PBEsol on HSE06 geometries run on 4H-carborundum (No. 186), Mo substituting for Si, 4H polytype, charge +1, spin 1/2, on the quasi-cubic site of Si, about Cs symmetry, nucleus: Si with 4 C at 1.88 to 1.90 Å, 3.18 Å from the atom with the most spin, mean of 6 alike (remark: a mean over unlike nuclei or directions; the isotropic part lacks core polarization) finished: ²⁹Si isotropic hyperfine coupling constant = -42.6 MHz, ²⁹Si anisotropic HFCC A_aniso (A∥ = A_iso + 2A_aniso) = -2.79 MHz
HSE run on diamond cubic elemental silicon, Pt–Zn complex (Pt_Si–Zn_Si), charge -1, spin 1/2, about Cs symmetry, nucleus: Si with 4 Si at 2.35 to 2.36 Å, 3.92 Å from the atom with the most spin, mean of 2 alike (remark: sensitive to the k-mesh; rough, as it's sensitive to the k-mesh; the isotropic part lacks core polarization) finished: ²⁹Si isotropic hyperfine coupling constant = -25.2 MHz, ²⁹Si anisotropic HFCC A_aniso (A∥ = A_iso + 2A_aniso) = -4.06 MHz
PBEsol on HSE06 geometries run on beta-Si3N4 (P63/m), Hf on Si's site next to O on N's site, charge 0, spin 1/2, on the N site with 3 Si at a mean 1.73 Å, about Cs symmetry, nucleus: Si with 1 O at 1.70 Å and 3 N at 1.70 to 1.75 Å, 2.96 Å from the atom with the most spin (remark: this charge is never the stable one; the isotropic part lacks core polarization) finished: ²⁹Si isotropic hyperfine coupling constant = -15.1 MHz, ²⁹Si anisotropic HFCC A_aniso (A∥ = A_iso + 2A_aniso) = -1.32 MHz
HSE run on alpha-quartz SiO2 (P3221), Zr on Si's site next to interstitial O, charge -1, spin 1/2, about C1 symmetry, nucleus: Si with 4 O at 1.59 to 1.63 Å, 2.92 Å from the atom with the most spin (remark: the isotropic part lacks core polarization) finished: ²⁹Si isotropic hyperfine coupling constant = 1.25 MHz, ²⁹Si anisotropic HFCC A_aniso (A∥ = A_iso + 2A_aniso) = -0.44 MHz